crystal  symmetry  measured  method  heat of formation [eV per atom]
MnPdF6  Fm-3m  -  r2SCAN+U  -2.10
MnTi2I6  P-3m1, No. 164  -  r2SCAN+U+rVV10  -0.96
LuPtAl2  Cmcm, No. 63  -  PBEsol  -0.98
Li5TlS4  P-3m1, No. 164  -  r2SCAN+rVV10  -1.17
MgAu4Sn5  Pmc21, No. 26  -  r2SCAN  -0.20
MnRhO3  C2  -  r2SCAN+U  -1.47
Y2BiO3Br3  C2/m, No. 12  -  r2SCAN  -2.57
MoAlB4  Immm  -  r2SCAN  -0.21
RbFeScF6  I-4m2  -  r2SCAN  -3.36
RhHgPb  P4/mbm, No. 127  -  r2SCAN+rVV10  -0.09
AsO2  C2/c, No. 15  As2O4 (phase not stated): formation enthalpy = -800.1 kJ/mol (298 K)  r2SCANh  -1.14
Rb4Hf5O12  P-3m1  -  HSEsol  -3.10